Calculated properties

Compound; Symmetry; Functional; E_f [eV atom⁻¹]
Y2CuGa; Fm-3m, No. 225; r2SCAN meta-GGA; -0.48